PBEsol run on TiZrPb2O6 [Pmm2, no. 25], biaxial ε_∥ = -0.75%, (001) plane finished: strain along the (001) plane normal = 1.285 %
PBEsol run on GaCo2Mn4Si [P-4m2, no. 115], biaxial ε_∥ = -1.2%, (001) plane (remark: doubtful) finished: strain along the (001) plane normal = 1.461 %
PBEsol run on Ni5Fe [P4/mmm, no. 123], biaxial ε_∥ = +3%, (001) plane finished: strain along the (001) plane normal = -3.433 %
r2SCAN run on ZnBaSb2 [P4/nmm, no. 129], biaxial ε_∥ = +1.6%, (001) plane finished: strain along the (001) plane normal = -1.393 %
r2SCAN run on GaIn3As4 [I4/mmm, no. 139], biaxial ε_∥ = -0.8%, (001) plane finished: strain along the (001) plane normal = 0.369 %
PBEsol run on Al2Co3 [P4/mmm, no. 123], biaxial ε_∥ = +1.5%, (001) plane finished: strain along the (001) plane normal = -1.904 %
PBEsol run on Pd5MnSi [P4/mmm, no. 123], biaxial ε_∥ = +2.4%, (001) plane finished: strain along the (001) plane normal = -2.577 %
PBEsol run on Hf3VCo4 [P4/mmm], -1% biaxial strain in the (001) plane finished: strain along the (001) plane normal = 1.572 %
HSE06 run on HfSi5N8 [I-4, no. 82], biaxial ε_∥ = +3%, (001) plane finished: strain along the (001) plane normal = -3.998 %
r2SCAN run on Ga4Ba3Ge2 [C2/m, no. 12], biaxial ε_∥ = -1.5%, (001) plane finished: strain along the (001) plane normal = 0.715 %
r2SCAN run on Hf3Ga2 [P4/mbm], +2% biaxial strain in the (001) plane finished: strain along the (001) plane normal = -3.572 %
r2SCAN run on NiCo2Fe5 [I4/mmm, no. 139], biaxial ε_∥ = +1%, (001) plane finished: strain along the (001) plane normal = -1.032 %